Calculated properties

Ru [Fm-3m, cubic], under [221] uniaxial tensile stress / r²SCAN / minimum phonon frequency over q-points commensurate with a small supercell at a tensile strain of 2.5% (excluding acoustic modes at Γ, imaginary given as negative) 2.63 THz
BaF2 [Fm-3m, cubic], fluorite, sheared on the (001) plane in the [110] direction, all other stresses relaxed to zero / r²SCAN (remark: past the first instability in r2SCAN) / frequency of the softest non-translational phonon mode in a small supercell under 24.5% shear strain (negative values denote imaginary modes) -0.76 THz
RuSi [Pm-3m, cubic], uniaxial tension along [111] superimposed on a constant hydrostatic pressure of 4 GPa, other stress components relaxed, stress and strain relative to the hydrostatic state / r²SCAN (remark: past the first instability in r2SCAN) / minimum phonon frequency over q-points commensurate with a small supercell at a tensile strain of 10% (excluding acoustic modes at Γ, imaginary given as negative) -2.15 THz / minimum phonon frequency over q-points commensurate with a small supercell at a tensile strain of 17.5% (excluding acoustic modes at Γ, imaginary given as negative) -4.03 THz
WC [P-6m2, hexagonal], WC prototype, under negative hydrostatic pressure / r²SCAN (remark: past the first instability in r2SCAN) / lowest phonon frequency at 12% mean linear strain (small-supercell wavevectors, translational modes excluded, negative if imaginary) -4.42 THz